{"compound": "CeAuGa3", "space_group": "I4mm, No. 107", "method": "r2SCAN+rVV10", "remark": "the magnetic order is undecided", "largest atomic moment [μB]": 0.98, "magnetisation [T]": 0.00, "size of the spin polarisation at Fermi level [%]": 0.00, "lead of parallel spins over the best other order [meV per magnetic atom]": -1}
{"compound": "Ca2Pd3Al", "space_group": "R-3m, No. 166", "method": "r2SCAN+rVV10", "volume [Å³/atom]": 18.6}